Simulation summary

SrPt2Ga5 (Immm) by r2SCAN meta-GGA => Pt 5d orbital occupancy per atom 9.0, occupied Pt 5d band centre relative to E$_{F}$ -4.03 eV, Ga 4s orbital occupancy per atom 1.1, occupied Ga 4s band centre relative to E$_{F}$ -6.57 eV, Ga 4p orbital occupancy per atom 2.2, occupied Ga 4p band centre relative to E$_{F}$ -3.74 eV
Y2BiS (R-3m) by r2SCAN+rVV10 => density of states at the Fermi level 0.42 per eV per atom
AlCr$_{3}$Nb$_{2}$ (R-3m) by r2SCAN meta-GGA => Drude plasma frequency 4.16 eV, √⟨v_F²⟩ 4.14 ×10⁵ m/s, resistivity–mean free path product (ρλ) 12.2 ×10⁻¹⁶ Ω m², lowest plasma frequency ω$_{p}$ 3.76 eV, ħω_p (max) 4.35 eV, product of resistivity and electron mean free path along the most favourable axis 11.1 ×10⁻¹⁶ Ω m²
AlFe (Cmmm) by r2SCAN meta-GGA => Drude plasma frequency 2.40 eV, √⟨v_F²⟩ 3.02 ×10⁵ m/s, resistivity–mean free path product (ρλ) 27.4 ×10⁻¹⁶ Ω m², lowest plasma frequency ω$_{p}$ 2.07 eV, ħω_p (max) 2.86 eV, product of resistivity and electron mean free path along the most favourable axis 20.1 ×10⁻¹⁶ Ω m²
SnIn$_{2}$ZnBa (Imm2) by r2SCAN meta-GGA => bulk elastic modulus 45 GPa
Sb$_{2}$O$_{8}$STe (P-1) by HSE06 hybrid DFT => calculated minimum direct band gap 4.88 eV, calculated band gap with SOC 4.61 eV, calculated smallest same-k valence-to-conduction gap with SOC 4.81 eV
CoTa$_{4}$P (I422) by r2SCAN meta-GGA => bulk elastic modulus 246 GPa
TiAg$_{2}$SiO$_{5}$ (P4/nmm) by HSE06 hybrid DFT => calculated bandgap 3.0 eV
Ag$_{2}$PtSr$_{2}$ (Cmcm) by r2SCAN meta-GGA => Sr 4d partial density of states at the Fermi level per eV per Sr atom 0.39, Pt 5d partial density of states at the Fermi level per eV per Pt atom 0.17, Ag 4d partial density of states at the Fermi level per eV per Ag atom 0.033
Al3O3N (R-3m) by r2SCAN meta-GGA => elastic shear modulus 150 GPa, elastic modulus (E) 370 GPa, Poisson's ratio (μ) 0.24, crystal density 3.74 g/cm3, bulk modulus (K) 234 GPa, universal anisotropy index A^U 0.75 [observed: Al3O3N (cubic, Fd-3m): density = 3.78 g/cm³ (calculated from lattice parameter); Al3O3N (spinel, Fd-3m): Young's modulus = 330 GPa (298 K)]
RbP$_{5}$ (Pmc2$_{1}$) by r2SCAN+rVV10 => electron DOS mass m$_{de}$ 1.1 m_e, conduction-band effective DOS at 300 K 3e+19 per cm³, gap to the next-higher conduction band 0.54 eV, m$_{h}$ 3.1 m_e, hole DOS mass m$_{dh}$ 7.3 m_e, valence band effective density of states N$_{v}$ at 300 K 4.9e+20 per cm³
Sn4SbAs2 (I-42m) by r2SCAN+rVV10 => elastic shear modulus 7.0 GPa, elastic modulus (E) 19.7 GPa, Poisson's ratio (μ) 0.42, crystal density 5.95 g/cm3, bulk modulus (K) 37.5 GPa, universal anisotropy index A^U 3.2
Cd$_{3}$BO$_{7}$P (Pna2$_{1}$) by r2SCAN meta-GGA => hole effective mass along the a axis 2.8 m_e, hole eff. mass (c direction) 4.6 m_e, hole effective mass along the b axis 7.1 m_e
Ga$_{3}$ZnAg (Cmcm) by r2SCAN meta-GGA => CIELAB lightness L* 91, a* coordinate in CIELAB color space 0.00, color parameter b* -1, metric chroma C*$_{ab}$ 1
AuCu$_{3}$Ba$_{2}$Sb$_{4}$ (P-4m2) by r2SCAN meta-GGA => λ at the reflectance dip 730 nm, reflectivity at the dip 34 %
In$_{2}$AuLa$_{8}$ (C2/m) by r2SCAN meta-GGA => density of states at the Fermi level 0.81 per eV per atom